[DFT-HSE06] Li2UBr6 in C2/m: calculated band gap = 2.9 eV
[HSE12s] Hf3V3Nb2Co4 in I4/mmm: calculated band gap = 0.0 eV
[DFT-r2SCAN] PtCu₂(101̄0) surface in No. 164, 4.6 Å film: calculated band gap = 0.0 eV
[mBEEF] AuCuIn₄ in No. 123: calculated band gap = 0.0 eV
[DFT-PBEsol] HfAs(001) surface in No. 63, 4.4 Å film: calculated band gap = 0.0 eV
[HISS] Li₂Cu₂TiS₄(001) surface in No. 121, 5.6 Å film: calculated band gap = 3.1 eV
[DFT-r2SCAN] Pt₂Co₃Rh₅Ni₆ in No. 42: calculated band gap = 0.0 eV
[r2SCAN+D3(BJ)] CaHfN₂ in No. 166: calculated band gap = 0.8 eV